Relaxed structures from a DFT study of the step Ge2H6(g) → GeH3* + GeH3* (at the two atoms of one dimer (bare Si and bare Sn)) on otherwise H-covered Si(001)-2×1

They can include metastable forms, forms that only their symmetry keeps from distorting, and reference structures, such as a clean host or a free molecule. Many lattices were held, and may come from another functional. Learned potentials proposed many of the starting structures, and made any amorphous part.

A slab (2 Ge, 52 H, 111 Si and 1 Sn atoms), relaxed in r2SCAN+rVV10 with the first 64 atoms held:
166
Lattice="15.3748 0 0 0 15.3748 0 0 0 22" pbc="T T F"
H 1.922 0.789 4.75
H 5.766 0.789 4.75
H 9.609 0.789 4.75
H 13.453 0.789 4.75
H 1.922 3.055 4.75
H 5.766 3.055 4.75
H 9.609 3.055 4.75
H 13.453 3.055 4.75
H 1.922 4.633 4.75
H 5.766 4.633 4.75
H 9.609 4.633 4.75
H 13.453 4.633 4.75
H 1.922 6.899 4.75
H 5.766 6.899 4.75
H 9.609 6.899 4.75
H 13.453 6.899 4.75
H 1.922 8.476 4.75
H 5.766 8.476 4.75
H 9.609 8.476 4.75
H 13.453 8.476 4.75
H 1.922 10.742 4.75
H 5.766 10.742 4.75
H 9.609 10.742 4.75
H 13.453 10.742 4.75
H 1.922 12.32 4.75
H 5.766 12.32 4.75
H 9.609 12.32 4.75
H 13.453 12.32 4.75
H 1.922 14.586 4.75
H 5.766 14.586 4.75
H 9.609 14.586 4.75
H 13.453 14.586 4.75
Si 1.922 1.922 5.718
Si 5.766 1.922 5.718
Si 9.609 1.922 5.718
Si 13.453 1.922 5.718
Si 1.922 5.766 5.718
Si 5.766 5.766 5.718
Si 9.609 5.766 5.718
Si 13.453 5.766 5.718
Si 1.922 9.609 5.718
Si 5.766 9.609 5.718
Si 9.609 9.609 5.718
Si 13.453 9.609 5.718
Si 1.922 13.453 5.718
Si 5.766 13.453 5.718
Si 9.609 13.453 5.718
Si 13.453 13.453 5.718
Si 0 1.922 7.077
Si 3.844 1.922 7.077
Si 7.687 1.922 7.077
Si 11.531 1.922 7.077
Si 0 5.766 7.077
Si 3.844 5.766 7.077
Si 7.687 5.766 7.077
Si 11.531 5.766 7.077
Si 0 9.609 7.077
Si 3.844 9.609 7.077
Si 7.687 9.609 7.077
Si 11.531 9.609 7.077
Si 0 13.453 7.077
Si 3.844 13.453 7.077
Si 7.687 13.453 7.077
Si 11.531 13.453 7.077
Si 3.876 0 8.433
Si 7.651 0 8.43
Si 11.564 0 8.432
Si 15.343 0 8.432
Si 3.875 3.842 8.43
Si 7.654 3.843 8.432
Si 11.561 3.844 8.434
Si 15.345 3.841 8.429
Si 3.878 7.687 8.433
Si 7.66 7.688 8.439
Si 11.565 7.687 8.434
Si 15.341 7.688 8.436
Si 3.875 11.532 8.43
Si 7.655 11.531 8.433
Si 11.561 11.53 8.435
Si 15.345 11.533 8.429
Si 1.922 0 9.706
Si 9.605 -0.001 9.7
Si 1.922 3.843 9.706
Si 9.605 3.847 9.71
Si 1.923 7.687 9.706
Si 9.617 7.687 9.716
Si 1.923 11.532 9.705
Si 9.607 11.524 9.713
Si 5.764 0 9.873
Si 13.455 0 9.871
Si 5.762 3.839 9.867
Si 13.458 3.836 9.865
Si 5.767 7.687 9.874
Si 13.451 7.687 9.878
Si 5.762 11.536 9.867
Si 13.457 11.538 9.866
Si 1.921 1.922 11.02
Si 9.605 1.919 11.015
Si 1.924 5.765 11.02
Si 9.613 5.767 11.033
Si 1.926 9.61 11.019
Si 9.617 9.604 11.04
Si 1.922 13.453 11.02
Si 9.605 13.455 11.015
Si 5.763 1.921 11.273
Si 13.455 1.919 11.273
Si 5.761 5.756 11.266
Si 13.465 5.751 11.264
Si 5.762 9.618 11.266
Si 13.465 9.623 11.266
Si 5.763 13.453 11.273
Si 13.455 13.456 11.273
Si 0.11 1.922 12.514
Si 3.734 1.922 12.513
Si 7.794 1.92 12.51
Si 11.419 1.896 12.502
Si 11.444 5.678 12.495
Si 0.112 5.762 12.512
Si 3.736 5.764 12.513
Si 7.785 5.762 12.506
Si 0.114 9.614 12.511
Si 3.737 9.612 12.513
Si 7.785 9.612 12.509
Si 11.449 9.693 12.508
Si 0.11 13.454 12.513
Si 3.734 13.453 12.512
Si 7.794 13.454 12.51
Si 11.419 13.477 12.502
Si 0.719 0 13.731
Si 3.126 0 13.73
Si 8.402 0 13.73
Si 10.808 -0.001 13.729
Si 0.72 3.843 13.732
Si 3.127 3.843 13.732
Si 8.405 3.841 13.728
Si 10.813 3.794 13.723
Si 0.717 7.688 13.724
Si 3.124 7.688 13.726
Si 0.72 11.533 13.732
Si 3.128 11.532 13.732
Si 8.404 11.534 13.729
Si 10.813 11.582 13.727
Si 8.206 7.686 13.783
Sn 10.831 7.68 13.985
H 0.185 0 15.125
H 3.661 0 15.124
H 7.866 -0.001 15.123
H 11.35 -0.001 15.119
H 0.184 3.845 15.125
H 3.663 3.844 15.125
H 7.876 3.838 15.125
H 11.353 3.813 15.115
H 0.192 7.691 15.121
H 3.642 7.689 15.125
H 0.184 11.529 15.125
H 3.663 11.532 15.125
H 7.874 11.538 15.125
H 11.35 11.573 15.12
Ge 7.045 7.675 15.858
H 6.133 6.448 15.951
H 6.175 8.928 15.992
H 13.233 7.163 16.382
Ge 11.762 7.579 16.411
H 8.014 7.638 17.042
H 11.646 8.939 17.098
H 10.978 6.549 17.224

A slab (2 Ge, 52 H, 111 Si and 1 Sn atoms), relaxed in rev-vdW-DF2 with the first 64 atoms held:
166
Lattice="15.3748 0 0 0 15.3748 0 0 0 22" pbc="T T F"
H 1.922 0.789 4.75
H 5.766 0.789 4.75
H 9.609 0.789 4.75
H 13.453 0.789 4.75
H 1.922 3.055 4.75
H 5.766 3.055 4.75
H 9.609 3.055 4.75
H 13.453 3.055 4.75
H 1.922 4.633 4.75
H 5.766 4.633 4.75
H 9.609 4.633 4.75
H 13.453 4.633 4.75
H 1.922 6.899 4.75
H 5.766 6.899 4.75
H 9.609 6.899 4.75
H 13.453 6.899 4.75
H 1.922 8.476 4.75
H 5.766 8.476 4.75
H 9.609 8.476 4.75
H 13.453 8.476 4.75
H 1.922 10.742 4.75
H 5.766 10.742 4.75
H 9.609 10.742 4.75
H 13.453 10.742 4.75
H 1.922 12.32 4.75
H 5.766 12.32 4.75
H 9.609 12.32 4.75
H 13.453 12.32 4.75
H 1.922 14.586 4.75
H 5.766 14.586 4.75
H 9.609 14.586 4.75
H 13.453 14.586 4.75
Si 1.922 1.922 5.718
Si 5.766 1.922 5.718
Si 9.609 1.922 5.718
Si 13.453 1.922 5.718
Si 1.922 5.766 5.718
Si 5.766 5.766 5.718
Si 9.609 5.766 5.718
Si 13.453 5.766 5.718
Si 1.922 9.609 5.718
Si 5.766 9.609 5.718
Si 9.609 9.609 5.718
Si 13.453 9.609 5.718
Si 1.922 13.453 5.718
Si 5.766 13.453 5.718
Si 9.609 13.453 5.718
Si 13.453 13.453 5.718
Si 0 1.922 7.077
Si 3.844 1.922 7.077
Si 7.687 1.922 7.077
Si 11.531 1.922 7.077
Si 0 5.766 7.077
Si 3.844 5.766 7.077
Si 7.687 5.766 7.077
Si 11.531 5.766 7.077
Si 0 9.609 7.077
Si 3.844 9.609 7.077
Si 7.687 9.609 7.077
Si 11.531 9.609 7.077
Si 0 13.453 7.077
Si 3.844 13.453 7.077
Si 7.687 13.453 7.077
Si 11.531 13.453 7.077
Si 3.875 0 8.444
Si 7.651 0 8.441
Si 11.564 0 8.444
Si 15.343 0 8.443
Si 3.874 3.842 8.442
Si 7.654 3.843 8.444
Si 11.559 3.844 8.446
Si 15.345 3.842 8.44
Si 3.879 7.687 8.445
Si 11.564 7.687 8.446
Si 15.341 7.688 8.447
Si 3.875 11.532 8.441
Si 7.656 11.531 8.445
Si 11.559 11.53 8.447
Si 15.345 11.533 8.441
Si 7.661 7.688 8.451
Si 1.922 0 9.729
Si 9.605 -0.001 9.722
Si 1.922 3.843 9.728
Si 9.604 3.849 9.734
Si 1.923 7.687 9.728
Si 9.617 7.687 9.741
Si 1.922 11.532 9.727
Si 9.606 11.522 9.738
Si 5.764 0 9.892
Si 13.455 0 9.89
Si 5.761 3.839 9.886
Si 13.457 3.837 9.883
Si 5.768 7.687 9.895
Si 13.45 7.687 9.899
Si 5.762 11.535 9.886
Si 13.457 11.538 9.884
Si 9.605 1.919 11.048
Si 9.605 13.455 11.048
Si 1.921 1.922 11.054
Si 1.925 5.765 11.053
Si 9.613 5.768 11.071
Si 1.926 9.61 11.052
Si 9.617 9.603 11.078
Si 1.921 13.453 11.054
Si 5.763 1.922 11.3
Si 13.455 1.919 11.3
Si 5.761 5.756 11.295
Si 13.465 5.751 11.293
Si 5.762 9.618 11.295
Si 13.465 9.623 11.294
Si 5.763 13.453 11.3
Si 13.455 13.456 11.3
Si 11.422 1.896 12.544
Si 11.448 5.68 12.54
Si 11.422 13.478 12.543
Si 0.107 1.922 12.555
Si 3.736 1.922 12.554
Si 7.791 1.921 12.552
Si 0.11 5.762 12.553
Si 3.739 5.764 12.555
Si 7.781 5.762 12.552
Si 0.111 9.614 12.552
Si 3.739 9.612 12.554
Si 7.781 9.611 12.555
Si 11.452 9.693 12.551
Si 0.107 13.453 12.555
Si 3.736 13.453 12.554
Si 7.791 13.454 12.551
Si 0.714 0 13.785
Si 3.131 0 13.784
Si 8.396 0 13.784
Si 10.811 0 13.783
Si 0.715 3.843 13.787
Si 3.132 3.843 13.787
Si 8.4 3.84 13.785
Si 10.818 3.794 13.778
Si 0.712 7.688 13.777
Si 3.126 7.688 13.779
Si 8.199 7.686 13.845
Si 0.716 11.533 13.786
Si 3.133 11.532 13.787
Si 8.399 11.535 13.785
Si 10.817 11.583 13.782
Sn 10.838 7.682 14.051
H 0.168 0 15.188
H 3.677 0 15.187
H 7.848 -0.001 15.187
H 11.365 0 15.183
H 0.166 3.845 15.189
H 3.68 3.844 15.19
H 7.86 3.835 15.191
H 11.369 3.811 15.18
H 0.174 7.69 15.183
H 3.652 7.689 15.188
H 0.167 11.529 15.188
H 3.681 11.531 15.189
H 7.858 11.541 15.191
H 11.366 11.574 15.185
Ge 7.027 7.675 15.936
H 6.105 6.44 16.024
H 6.156 8.942 16.07
H 13.28 7.155 16.439
Ge 11.8 7.581 16.486
H 8.005 7.632 17.128
H 11.696 8.956 17.172
H 11.01 6.55 17.315

A slab (2 Ge, 52 H, 111 Si and 1 Sn atoms), relaxed in PBEsol with the first 64 atoms held:
166
Lattice="15.3748 0 0 0 15.3748 0 0 0 22" pbc="T T F"
H 1.922 0.789 4.75
H 5.766 0.789 4.75
H 9.609 0.789 4.75
H 13.453 0.789 4.75
H 1.922 3.055 4.75
H 5.766 3.055 4.75
H 9.609 3.055 4.75
H 13.453 3.055 4.75
H 1.922 4.633 4.75
H 5.766 4.633 4.75
H 9.609 4.633 4.75
H 13.453 4.633 4.75
H 1.922 6.899 4.75
H 5.766 6.899 4.75
H 9.609 6.899 4.75
H 13.453 6.899 4.75
H 1.922 8.476 4.75
H 5.766 8.476 4.75
H 9.609 8.476 4.75
H 13.453 8.476 4.75
H 1.922 10.742 4.75
H 5.766 10.742 4.75
H 9.609 10.742 4.75
H 13.453 10.742 4.75
H 1.922 12.32 4.75
H 5.766 12.32 4.75
H 9.609 12.32 4.75
H 13.453 12.32 4.75
H 1.922 14.586 4.75
H 5.766 14.586 4.75
H 9.609 14.586 4.75
H 13.453 14.586 4.75
Si 1.922 1.922 5.718
Si 5.766 1.922 5.718
Si 9.609 1.922 5.718
Si 13.453 1.922 5.718
Si 1.922 5.766 5.718
Si 5.766 5.766 5.718
Si 9.609 5.766 5.718
Si 13.453 5.766 5.718
Si 1.922 9.609 5.718
Si 5.766 9.609 5.718
Si 9.609 9.609 5.718
Si 13.453 9.609 5.718
Si 1.922 13.453 5.718
Si 5.766 13.453 5.718
Si 9.609 13.453 5.718
Si 13.453 13.453 5.718
Si 0 1.922 7.077
Si 3.844 1.922 7.077
Si 7.687 1.922 7.077
Si 11.531 1.922 7.077
Si 0 5.766 7.077
Si 3.844 5.766 7.077
Si 7.687 5.766 7.077
Si 11.531 5.766 7.077
Si 0 9.609 7.077
Si 3.844 9.609 7.077
Si 7.687 9.609 7.077
Si 11.531 9.609 7.077
Si 0 13.453 7.077
Si 3.844 13.453 7.077
Si 7.687 13.453 7.077
Si 11.531 13.453 7.077
Si 3.878 0 8.433
Si 7.65 0 8.43
Si 11.566 0 8.432
Si 15.341 0 8.431
Si 3.876 3.842 8.43
Si 7.652 3.843 8.432
Si 11.562 3.844 8.435
Si 15.342 3.842 8.43
Si 3.88 7.687 8.433
Si 7.658 7.688 8.438
Si 11.566 7.687 8.434
Si 15.339 7.688 8.436
Si 3.877 11.532 8.43
Si 7.654 11.531 8.434
Si 11.561 11.53 8.436
Si 15.342 11.533 8.43
Si 1.922 0 9.705
Si 9.605 -0.001 9.699
Si 1.922 3.843 9.704
Si 9.604 3.849 9.712
Si 1.923 7.687 9.704
Si 9.616 7.687 9.716
Si 1.922 11.532 9.704
Si 9.606 11.522 9.715
Si 5.764 0 9.874
Si 13.455 0 9.872
Si 5.762 3.839 9.869
Si 13.456 3.837 9.867
Si 5.767 7.687 9.876
Si 13.45 7.687 9.88
Si 5.763 11.535 9.869
Si 13.456 11.537 9.868
Si 1.922 1.922 11.021
Si 9.605 1.919 11.016
Si 1.924 5.765 11.02
Si 9.612 5.77 11.038
Si 1.925 9.61 11.019
Si 9.615 9.601 11.045
Si 1.922 13.453 11.021
Si 9.605 13.454 11.016
Si 5.764 1.921 11.272
Si 13.455 1.919 11.272
Si 5.762 5.757 11.266
Si 13.464 5.752 11.266
Si 5.763 9.617 11.267
Si 13.464 9.621 11.268
Si 5.764 13.453 11.272
Si 13.455 13.456 11.272
Si 0.109 1.921 12.511
Si 3.735 1.922 12.511
Si 7.793 1.92 12.508
Si 11.421 1.896 12.501
Si 11.444 5.683 12.5
Si 0.112 5.762 12.51
Si 3.737 5.763 12.509
Si 7.783 5.766 12.512
Si 0.113 9.613 12.51
Si 3.737 9.612 12.509
Si 7.783 9.608 12.515
Si 11.447 9.689 12.511
Si 0.109 13.454 12.511
Si 3.735 13.454 12.511
Si 7.793 13.454 12.508
Si 11.421 13.478 12.501
Si 0.723 0 13.725
Si 3.122 0 13.725
Si 8.405 0 13.725
Si 10.804 -0.001 13.725
Si 0.724 3.842 13.726
Si 3.124 3.843 13.725
Si 8.408 3.84 13.723
Si 10.808 3.794 13.719
Si 0.722 7.687 13.719
Si 3.122 7.688 13.719
Si 0.724 11.533 13.726
Si 3.124 11.532 13.725
Si 8.407 11.535 13.724
Si 10.808 11.582 13.723
Si 8.208 7.686 13.799
Sn 10.826 7.682 13.992
H 0.189 -0.001 15.134
H 3.656 0.001 15.134
H 7.869 -0.001 15.133
H 11.345 0 15.131
H 0.189 3.843 15.134
H 3.658 3.844 15.134
H 7.878 3.834 15.134
H 11.345 3.81 15.127
H 0.189 7.686 15.13
H 3.651 7.688 15.13
H 0.189 11.53 15.134
H 3.659 11.532 15.134
H 7.877 11.542 15.135
H 11.343 11.572 15.132
Ge 7.059 7.673 15.886
H 6.132 6.45 15.972
H 6.203 8.941 16.03
H 13.251 7.177 16.365
Ge 11.772 7.59 16.413
H 8.043 7.617 17.066
H 11.657 8.961 17.093
H 10.99 6.557 17.236
